| Crystal | Symmetry | Method | Shear modulus [GPa] | Young's modulus (Y) [GPa] | Poisson coefficient | ρ [g/cm3] | Hydrostatic bulk modulus [GPa] | A^U |
|---|---|---|---|---|---|---|---|---|
| Pd3RhZn4 | Pmmm, No. 47 | DFT (r2SCAN) | 64.8 | 172 | 0.33 | 10.3 | 170 | 1.1 |